Calculated properties

Formula; Case; Method; Remark; XPS binding-energy shift of Ge 2p from the same atom's defect-free value [eV]
pseudomorphic Si0.5Ge0.5 on Si(001); "Ge atom (bonded to 3 Si at 2.40 to 2.49 Å; 2.1 Å from the defect's centre; 7.8 Å into the Si0.5Ge0.5 from the other interface) at a Si vacancy (charge -1; spin moment 1 μB; 7.7 Å into the Si0.5Ge0.5 from the interface) in a stack"; HSE06 ΔSCF; "atoms' shifts narrowly missed their lab check; one small model of the interface; the mean of any spin-split line"; -0.84